Calculated properties

In4Rh3 (R-3m, #166) by rSCAN → near-Fermi-level density of states (DOS, window half-width ≈ 0.2 eV) 0.483 states/eV per atom
SrAg5Ga (I-4m2) by HSE → near-Fermi-level density of states (DOS, window half-width ≈ 0.2 eV) 0.284 states/eV per atom
Ni2Pt3 (C2/m, #12) by GGA-PBEsol → near-Fermi-level density of states (DOS, window half-width ≈ 0.2 eV) 1.580 states/eV per atom, degree of spin polarisation around E_F -35.49 %, highest spin magnetic moment among all atomic sites 0.678 μB
Hf2AsP (R3m, #160) by WC → near-Fermi-level density of states (DOS, window half-width ≈ 0.2 eV) 0.142 states/eV per atom
MgAg4Sn (F-43m), on the lattice of MgCu4Sn by r²SCAN → near-Fermi-level density of states (DOS, window half-width ≈ 0.2 eV) 0.124 states/eV per atom
RuNi (P-3m1) by MS-B86bl → near-Fermi-level density of states (DOS, window half-width ≈ 0.2 eV) 1.275 states/eV per atom, ⟨v_F⟩ 2.916 10⁵ m/s
NiNO2F6 (Cmmm, #65), 1.5 GPa by optB86b-vdW → near-Fermi-level density of states (DOS, window half-width ≈ 0.2 eV) 0.703 states/eV per atom, degree of spin polarisation around E_F -79.90 %, highest spin magnetic moment among all atomic sites 0.352 μB
TiCu (P21/m), on the lattice of TiPt by r²SCAN → near-Fermi-level density of states (DOS, window half-width ≈ 0.2 eV) 0.730 states/eV per atom, ⟨v_F⟩ 3.153 10⁵ m/s, degree of spin polarisation around E_F 26.75 %, highest spin magnetic moment among all atomic sites 0.741 μB
Tl2Ga2AlSb5 (R3m) by mTASK → near-Fermi-level density of states (DOS, window half-width ≈ 0.2 eV) 0.025 states/eV per atom
Al4InAuY (P4/mmm, #123) by AM05 → near-Fermi-level density of states (DOS, window half-width ≈ 0.2 eV) 0.340 states/eV per atom
Ni2Y2Si (Immm, #71) by HSE → near-Fermi-level density of states (DOS, window half-width ≈ 0.2 eV) 0.484 states/eV per atom
Al3MoTi2 (Cmmm, #65) by GGA-PBEsol → near-Fermi-level density of states (DOS, window half-width ≈ 0.2 eV) 0.670 states/eV per atom, Voigt–Reuss–Hill shear modulus 72.18 GPa, aggregate Young's modulus Y (VRH) 184.7 GPa, direction-averaged Drude plasma frequency 4.449 eV, (ρλ)_avg over directions 11.01 10⁻¹⁶ Ω m², Poisson's ratio (Voigt–Reuss–Hill average) 0.279
Ti2Se3 (R-3c) by OFR2 → near-Fermi-level density of states (DOS, window half-width ≈ 0.2 eV) 0.725 states/eV per atom
HfMo (Cmm2) by r²SCAN → near-Fermi-level density of states (DOS, window half-width ≈ 0.2 eV) 1.032 states/eV per atom, direction-averaged Drude plasma frequency 4.822 eV, (ρλ)_avg over directions 9.300 10⁻¹⁶ Ω m²
Ti2HfC2N (P3m1, #156) by SCAN → near-Fermi-level density of states (DOS, window half-width ≈ 0.2 eV) 0.200 states/eV per atom
CaMg2Cd2 (I4/mmm), on the lattice of CaMg2Zn2 by r²SCAN → near-Fermi-level density of states (DOS, window half-width ≈ 0.2 eV) 0.488 states/eV per atom